Q: What does MACE-MPA-0 (machine-learned potential) give for Y3Pd2Sn3 [P-62m]?
A: The formation energy is -0.84 eV per atom.

Q: What does rMS-RPBEl give for N_S (next to 1 Ga and 3 Rh) in Rh5GaS8 [F222] (1 out of 16) (remark: doubtful: it includes the strain energy of another functional's geometry)?
A: The substitution energy is 2.47 eV.

Q: What does HSE06 give for Se_As in CdSnAs2 [P-4m2] (1 out of 16)?
A: The computed gap between filled and empty levels is 0.000 eV.

Task: estimate the PBEsol result for the (11-20) surface of MgAgCl3 [R-3] (9.7 Å film).
Answer: electron affinity 4.07 eV

Task: estimate the mTASK result for CdBr2 [P63mc] (remark: doubtful).
Answer: hole mass (harmonic mean over directions) 1.360 m_e

Q: What does HSE06 give for NaSbSeS [P2/m]?
A: The onset of strong absorption (10 per μm) is 2.188 eV, the reflectance at 589 nm is 34.52 %, the refractive index at 589 nm is 3.819, the extinction coefficient at 589 nm is 0.327, the refractive index at 193 nm is 1.171 and the extinction coefficient at 193 nm is 2.437.

Q: What does r²SCAN+rVV10 give for Sc2AsTe [R-3m]?
A: The density of states within about 0.2 eV of the Fermi level is 0.452 states/eV per atom and the mean Fermi velocity is 4.832 10⁵ m/s.

Q: What does AM05 give for Pt3Cu17AuZn3 [C2]?
A: The density of states within about 0.4 eV of the Fermi level is 0.346 states/eV per atom.

Task: estimate the HSE06 result for Mg_In in Sr2Au4InSn3 [P-4m2] (1 out of 4).
Answer: substitution energy -0.44 eV

Q: What does r2SCAN give for In2S3(010) [P21/m] (film thickness 13.6 Å)?
A: The electron affinity is 4.38 eV.

Q: What does HISS give for Li substituting for Ge in thortveitite-type Sc2Ge2O7 [C2/m] (1 in 6) (remark: doubtful)?
A: The computed widest gap near the Fermi level is 3.790 eV.

Q: What does r2SCAN give for neutral V_W (next to 2 Mo and 6 W) in W8Mo [I4/mmm] (W-rich case, periodic cell with 27 atoms) (remark: doubtful)?
A: The formation energy is 3.74 eV.

Q: What does LDA give for a (10-10) film of ScAuSn (about 8 Å thick (on the ordered crystal's own axes), with Ag for the outermost Au)?
A: The work function is 4.67 eV.

Q: What does r²SCAN+SOC give for Ir3Rh(111) [Pm-3m] (film thickness 13.2 Å)?
A: The work function is 5.44 eV.

Q: What does HSE06 give for the (110) surface of CrZn4 [I4/m] (8.4 Å film)?
A: The density of states within about 0.2 eV of the Fermi level is 0.278 states/eV per atom and the largest spin moment on one atom is 3.827 μB.

Q: What does LDA give for KAgOsCl6 [P312] (remark: doubtful: it relaxed to a cell whose proportions differ from the given one's by over 8%)?
A: The largest spin moment on one atom is 1.202 μB.